Within PW91, alpha-Zr (P63/mmc) is found to have a N(E) within ~0.2 eV of EF of 1.024 states/eV per atom.
trigonal CuAl2 (copper dialuminide) (No. 164) was studied in PBE, where its N(E) within ~0.2 eV of EF equals 0.269 states/eV per atom.
Within PW91, tetragonal tantalum titanium niobium nitride TaTiNbN3 (No. 107) is found to have a N(E) within ~0.2 eV of EF of 0.449 states/eV per atom.
Within r²SCAN, HfZrCN (P3m1) (on the lattice of HfNbCN) is found to have a N(E) within ~0.2 eV of EF of 0.267 states/eV per atom and a mean carrier speed at the Fermi energy of 5.849 10⁵ m/s.
4H-silver (No. 194) (under an applied pressure of 2.5 GPa) was studied in SCC-DFTB (tight binding), where its N(E) within ~0.2 eV of EF equals 0.340 states/eV per atom and its mean carrier speed at the Fermi energy equals 11.37 10⁵ m/s.
Within PBEsol, tetragonal WTi3 intermetallic (No. 123) is found to have a N(E) within ~0.2 eV of EF of 1.756 states/eV per atom, a mean carrier speed at the Fermi energy of 3.030 10⁵ m/s, an intraband plasma frequency ωp (isotropic average) of 5.804 eV, a Drude plasma frequency for light polarized in the basal plane of 6.361 eV, an ωp ∥ c of 4.487 eV and a directionally averaged resistivity–mean free path product of 5.309 10⁻¹⁶ Ω m².
trigonal palladium gold gallium antimonide PdAuGaSb (No. 156) (in the PdAuSnSb lattice) was studied in WC, where its N(E) within ~0.2 eV of EF equals 0.478 states/eV per atom and its mean carrier speed at the Fermi energy equals 6.790 10⁵ m/s.
Within PBE, CrB-type calcium monosilicide is found to have a N(E) within ~0.2 eV of EF of 0.448 states/eV per atom.
cubic HfC (hafnium carbide) (No. 225) (in the TaC lattice) was studied in PBE, where its N(E) within ~0.2 eV of EF equals 0.133 states/eV per atom.
Within LDA, 1T-lithium titanium disulfide is found to have a N(E) within ~0.2 eV of EF of 0.473 states/eV per atom and a mean carrier speed at the Fermi energy of 4.008 10⁵ m/s.
epsilon-titanium hydride (No. 139) (under +2.25% shear between [001] and [110]) was studied in PBE, where its N(E) within ~0.2 eV of EF equals 0.367 states/eV per atom and its mean carrier speed at the Fermi energy equals 2.517 10⁵ m/s.
Within LDA, Nb2HfC (P63/mmc) is found to have a N(E) within ~0.2 eV of EF of 0.999 states/eV per atom.
B2 RuGa (No. 221) ((110)-plane biaxial strain: +2%) was studied in r²SCAN, where its N(E) within ~0.2 eV of EF equals 0.881 states/eV per atom, its mean carrier speed at the Fermi energy equals 4.823 10⁵ m/s, its intraband plasma frequency ωp (isotropic average) equals 7.472 eV, its directionally averaged resistivity–mean free path product equals 5.872 10⁻¹⁶ Ω m², its elastic strain energy equals 12.67 meV per atom and its average in-plane normal stress (+ tensile, − compressive) equals 7.271 GPa.
tetragonal NbRuPtAl intermetallic (No. 99) was studied in PBEsol, where its N(E) within ~0.2 eV of EF equals 0.715 states/eV per atom, its mean carrier speed at the Fermi energy equals 3.926 10⁵ m/s, its G_VRH equals 89.53 GPa, its aggregate Young's modulus Y (VRH) equals 237.4 GPa, its elastic stiffness coefficient c11 equals 325.8 GPa and its elastic stiffness coefficient c12 equals 145.4 GPa.
monoclinic AgAl intermetallic (No. 10) was studied in LDA, where its N(E) within ~0.2 eV of EF equals 0.333 states/eV per atom.
tetragonal TiTaNb2 intermetallic (No. 99) was studied in r²SCAN, where its N(E) within ~0.2 eV of EF equals 1.517 states/eV per atom and its mean carrier speed at the Fermi energy equals 4.126 10⁵ m/s.
tetragonal PtAg intermetallic (No. 123) was studied in PBE, where its N(E) within ~0.2 eV of EF equals 0.692 states/eV per atom, its mean carrier speed at the Fermi energy equals 5.362 10⁵ m/s, its G_VRH equals 41.81 GPa, its aggregate Young's modulus Y (VRH) equals 115.3 GPa, its elastic stiffness coefficient c11 equals 277.2 GPa and its elastic stiffness coefficient c12 equals 90.60 GPa.
A15 trivanadium silicide (No. 223) was studied in r²SCAN, where its N(E) within ~0.2 eV of EF equals 1.411 states/eV per atom.
Within PBEsol, tetragonal Ti2VCN2 (No. 107) (in the Ti2HfCN2 lattice) is found to have a N(E) within ~0.2 eV of EF of 0.510 states/eV per atom, an intraband plasma frequency ωp (isotropic average) of 4.944 eV, a Drude plasma frequency for light polarized in the basal plane of 5.771 eV, an ωp ∥ c of 2.596 eV, a directionally averaged resistivity–mean free path product of 9.021 10⁻¹⁶ Ω m² and a (ρλ)_ab of 6.796 10⁻¹⁶ Ω m².
Within PW91, fcc vanadium dihydride is found to have a N(E) within ~0.2 eV of EF of 0.463 states/eV per atom, a mean carrier speed at the Fermi energy of 3.490 10⁵ m/s, an intraband plasma frequency ωp (isotropic average) of 5.139 eV and a directionally averaged resistivity–mean free path product of 7.007 10⁻¹⁶ Ω m².
AuIn2 (Fm-3m) was studied in WC+SOC, where its N(E) within ~0.2 eV of EF equals 0.349 states/eV per atom and its mean carrier speed at the Fermi energy equals 11.13 10⁵ m/s.
Within r²SCAN+SOC, hexagonal YGa2 intermetallic (No. 191) (under an applied pressure of 1 GPa) is found to have a N(E) within ~0.2 eV of EF of 0.354 states/eV per atom and a mean carrier speed at the Fermi energy of 6.897 10⁵ m/s.
tetragonal molybdenum monoboride was studied in r²SCAN, where its N(E) within ~0.2 eV of EF equals 0.314 states/eV per atom.
fcc lanthanum ((001)-plane biaxial strain: +1%) was studied in PBE, where its N(E) within ~0.2 eV of EF equals 1.963 states/eV per atom, its mean carrier speed at the Fermi energy equals 4.016 10⁵ m/s, its intraband plasma frequency ωp (isotropic average) equals 5.207 eV, its Drude plasma frequency for light polarized in the basal plane equals 5.205 eV, its ωp ∥ c equals 5.212 eV and its directionally averaged resistivity–mean free path product equals 8.046 10⁻¹⁶ Ω m².
Within r²SCAN, MnP-type platinum silicide is found to have a N(E) within ~0.2 eV of EF of 0.208 states/eV per atom.
trigonal TiCuAl intermetallic (No. 156) (in the NiCuAl lattice) was studied in LDA+SOC, where its N(E) within ~0.2 eV of EF equals 0.530 states/eV per atom and its mean carrier speed at the Fermi energy equals 2.440 10⁵ m/s.
Within PBEsol, hexagonal molybdenum phosphide (+4.5% biaxial strain in (10-10), no Poisson relaxation) is found to have a N(E) within ~0.2 eV of EF of 0.435 states/eV per atom, a mean carrier speed at the Fermi energy of 5.726 10⁵ m/s, an intraband plasma frequency ωp (isotropic average) of 5.155 eV, a directionally averaged resistivity–mean free path product of 11.60 10⁻¹⁶ Ω m², an elastic strain energy of 96.66 meV per atom and an average in-plane normal stress (+ tensile, − compressive) of 21.88 GPa.
Within LDA, tetragonal PdMg intermetallic (No. 123) is found to have a N(E) within ~0.2 eV of EF of 0.283 states/eV per atom and a mean carrier speed at the Fermi energy of 9.342 10⁵ m/s.
hcp cadmium was studied in MS2, where its N(E) within ~0.2 eV of EF equals 0.215 states/eV per atom and its mean carrier speed at the Fermi energy equals 14.46 10⁵ m/s.
Within PBEsol, hexagonal Ga2CS (No. 194) is found to have a N(E) within ~0.2 eV of EF of 0.173 states/eV per atom, an elastic stiffness coefficient c11 of 239.2 GPa, an elastic stiffness coefficient c12 of 106.8 GPa, an elastic stiffness coefficient c13 of 59.07 GPa, an elastic stiffness coefficient c33 of 287.5 GPa and an elastic stiffness coefficient c44 of -0.47 GPa.
cubic BP (boron phosphide) (No. 225) was studied in PBEsol, where its N(E) within ~0.2 eV of EF equals 0.375 states/eV per atom, its mean carrier speed at the Fermi energy equals 10.92 10⁵ m/s and its energy relative to zinc blende equals 983.0 meV per atom.
hexagonal vanadium diboride (uniaxial strain ∥ [11-20]: +0.75%) was studied in PBE, where its N(E) within ~0.2 eV of EF equals 0.394 states/eV per atom and its mean carrier speed at the Fermi energy equals 4.998 10⁵ m/s.